At the DFT-r2SCAN level, non-crystalline 59ZrO2–28BaO–13GeO2 (mol%) (remark: a learned potential made the glass) shows an ε_s of 17.5.
At the r2SCAN+rVV10 level, non-crystalline 59.6ZnO–28.1SnO2–8.4Ga2O3–3.9In2O3 (mol%) (remark: a learned potential made the glass) shows a mass density (ρ) of 5.981 g/cm³, a Young's modulus (Y) of 104 GPa, an average cation CN of 4.83, a bond length averaged over all bonds of 2.017 angstrom and a formation energy per atom (E_form) of -1.71 eV per atom.
According to DFT-r2SCAN, a-Co90Ta10 (remark: a learned potential made the glass) has a mass density (ρ) of 10.18 g/cm³, a mean coordination number of 12.5, a bond length averaged over all bonds of 2.549 angstrom and a formation energy per atom (E_form) of 0.0840 eV per atom.
According to r2SCAN+rVV10, amorphous Si42Zn29Ge17Al12 oxide (remark: a learned potential made the glass) has a mass density (ρ) of 3.410 g/cm³, a Young's modulus (Y) of 65.1 GPa, an average cation CN of 4.11, a bond length averaged over all bonds of 1.780 angstrom and a formation energy per atom (E_form) of -2.44 eV per atom.
According to DFT-r2SCAN, non-crystalline 73.9In2O3–26.1GeO2 (mol%) (remark: a learned potential made the glass) has an ε_s of 15.1.
At the r2SCAN+rVV10 level, glassy Zr–Si–O–N (23.9 at.% Zr, 11.8 at.% Si, 50.2 at.% O and 14.1 at.% N) (remark: a learned potential made the glass) shows a mass density (ρ) of 4.598 g/cm³, a Young's modulus (Y) of 124 GPa, an average cation CN of 5.45, a bond length averaged over all bonds of 2.028 angstrom and a formation energy per atom (E_form) of -2.94 eV per atom.
According to r2SCAN+D3, amorphous Si16Ge5Te79 (remark: a learned potential made the glass) has a formation energy per atom (ΔE_f) of 0.0507 eV per atom.
At the r2SCAN+rVV10 level, non-crystalline 41.1HfO2–17.9Nb2O5–14.6Y2O3–26.5ZrO2 (mol%) (remark: a learned potential made the glass) shows a mass density (ρ) of 6.402 g/cm³, a Young's modulus (Y) of 122 GPa, an average cation CN of 6.40, a bond length averaged over all bonds of 2.134 angstrom and a formation energy per atom (E_form) of -3.50 eV per atom.